Simulation summary

GGA-PBEsol run on Al3 Ta1 (space group I4/mmm, no. 139), D0₂₂ structure, equibiaxial tensile loading of the (100) plane, plane normal stress-free finished: mean in-plane Cauchy stress at a biaxial strain of 0.8% = 2.19 GPa, mean in-plane Cauchy stress at a biaxial strain of 2% = 5.17 GPa, mean in-plane Cauchy stress at a biaxial strain of 4% = 9.32 GPa, mean in-plane Cauchy stress at a biaxial strain of 6% = 12.4 GPa, mean in-plane Cauchy stress at a biaxial strain of 8% = 14.5 GPa
GGA-PBEsol run on Ru1 Si1 (space group Pm3̄m, no. 221), under equibiaxial tensile strain in the (110) plane, relaxed along the normal finished: mean in-plane Cauchy stress at a biaxial strain of 0.8% = 3.20 GPa, mean in-plane Cauchy stress at a biaxial strain of 2% = 7.81 GPa, mean in-plane Cauchy stress at a biaxial strain of 4% = 14.4 GPa
r²SCAN run on PtAl2 (space group Fm-3m), fluorite-type structure, in biaxial tension in (110), equal strains in the plane, free along its normal finished: mean in-plane Cauchy stress at a biaxial strain of 0.8% = 1.49 GPa, mean in-plane Cauchy stress at a biaxial strain of 2% = 3.22 GPa, mean in-plane Cauchy stress at a biaxial strain of 3% = 4.16 GPa
r²SCAN run on As1 B1 (space group F4̄3m, no. 216), under equibiaxial tensile strain in the (100) plane, relaxed along the normal finished: mean in-plane Cauchy stress at a biaxial strain of 12% = 24.3 GPa, mean in-plane Cauchy stress at a biaxial strain of 14% = 26.1 GPa, mean in-plane Cauchy stress at a biaxial strain of 16% = 27.6 GPa, mean in-plane Cauchy stress at a biaxial strain of 18% = 28.7 GPa, mean in-plane Cauchy stress at a biaxial strain of 20% = 29.4 GPa, mean in-plane Cauchy stress at a biaxial strain of 22% = 29.9 GPa